DFT results

Experimentally, unstrained CoAl (Pm-3m) has a density of 6.04 g/cm³ (given as specific gravity). Experimentally, unstrained CoAl (β, B2, CsCl type, Pm-3m) has a = 2.88 Å (phase in Co-Al-W alloys).
Task: estimate the PBEsol result for B2 CoAl (uniaxially strained by +3% along [111]).
Answer: cell parameter a 2.841 Å, theoretical density 6.228 g cm⁻³, mean nearest-neighbour distance 2.441 Å, minimum first-shell distance around Al 2.441 Å, longest Al bond length in the first coordination shell 2.518 Å and mean strain normal to the load axis -0.556 %

Q: What does PBEsol give for ordered CuIn₀.₅Ga₀.₅Te₂ (space group No. 82) (uniaxially strained by -1.5% along [001])?
A: The cell parameter a is 6.112 Å, the lattice parameter c is 11.99 Å, the theoretical density is 6.094 g cm⁻³, the mean nearest-neighbour distance is 2.586 Å, the minimum first-shell distance around Te is 2.537 Å and the longest Te bond length in the first coordination shell is 2.792 Å.

Q: What does PBEsol give for CuPt-ordered In2PAs (space group R3m) (+1% uniaxial strain along [0001])?
A: The cell parameter a is 4.221 Å, the lattice parameter c is 20.95 Å, the theoretical density is 5.171 g cm⁻³, the mean nearest-neighbour distance is 2.577 Å, the minimum first-shell distance around P is 2.560 Å and the longest P bond length in the first coordination shell is 2.575 Å.

Q: What does PBEsol give for ordered BiTe₀.₂₅Se₀.₇₅ (space group No. 166) (+1% (0001) biaxial strain)?
A: The cell parameter a is 4.662 Å, the lattice parameter c is 36.04 Å, the theoretical density is 8.816 g cm⁻³, the mean nearest-neighbour distance is 3.060 Å, the minimum first-shell distance around Te is 3.196 Å and the longest Te bond length in the first coordination shell is 3.196 Å.

Task: estimate the r2SCAN+D3(BJ) result for BiS₂ (space group No. 12).
Answer: cell parameter a 15.82 Å, cell parameter along the b axis 4.018 Å, lattice parameter c 11.41 Å, theoretical density 6.307 g cm⁻³, mean nearest-neighbour distance 2.432 Å and conventional unit cell angle β 127.5 °

Task: estimate the PBE+D3(BJ) result for Bi4S3Te3 (space group Cm) (+0.8% biaxial strain in the (100) plane).
Answer: cell parameter a 19.23 Å, cell parameter along the b axis 4.228 Å, lattice parameter c 7.306 Å, theoretical density 7.411 g cm⁻³, mean nearest-neighbour distance 2.931 Å and minimum first-shell distance around Bi 2.765 Å

Task: estimate the PBEsol result for RuWCN (space group No. 187) (at a pressure of 3 GPa).
Answer: cell parameter a 2.865 Å, lattice parameter c 11.18 Å, theoretical density 13.00 g cm⁻³, mean nearest-neighbour distance 2.137 Å, minimum first-shell distance around W 2.111 Å and longest W bond length in the first coordination shell 2.173 Å

Task: estimate the PBEsol result for Li₂AgHF₂ (space group No. 164) (-0.75% (0001) biaxial strain).
Answer: cell parameter a 2.888 Å, lattice parameter c 8.191 Å, theoretical density 4.513 g cm⁻³, mean nearest-neighbour distance 2.076 Å, minimum first-shell distance around H 2.049 Å and longest H bond length in the first coordination shell 2.049 Å

Q: What does PBE give for ordered BaZr₀.₅Ti₀.₅O₃ (space group No. 123) (uniaxially strained by +1.6% along [001])?
A: The cell parameter a is 5.801 Å, the lattice parameter c is 4.221 Å, the theoretical density is 5.959 g cm⁻³, the mean nearest-neighbour distance is 2.207 Å, the minimum first-shell distance around Ba is 2.901 Å and the longest Ba bond length in the first coordination shell is 2.944 Å.

Q: What does r2SCAN give for ordered Sn₀.₅Ge₀.₂₅Si₀.₂₅ (space group No. 25) (+0.75% (100) biaxial strain)?
A: The cell parameter a is 4.225 Å, the cell parameter along the b axis is 4.327 Å, the lattice parameter c is 6.161 Å, the theoretical density is 4.985 g cm⁻³, the mean nearest-neighbour distance is 2.567 Å and the minimum first-shell distance around Ge is 2.493 Å.

When Co4Zr4Si7 (I4/mmm) is measured, a = 12.935, c = 5.09 Å (Co4Zr4Ge7 type).
Q: What does PBE give for Co₄Zr₄Si₇ (space group No. 139)?
A: The cell parameter a is 12.94 Å and the lattice parameter c is 5.079 Å.

Q: What does r2SCAN give for ordered W₀.₃₇₅Mo₀.₆₂₅N (space group No. 187) (at a pressure of 2 GPa)?
A: The cell parameter a is 2.841 Å, the lattice parameter c is 22.96 Å, the theoretical density is 11.83 g cm⁻³, the mean nearest-neighbour distance is 2.155 Å, the minimum first-shell distance around W is 2.137 Å and the longest W bond length in the first coordination shell is 2.255 Å.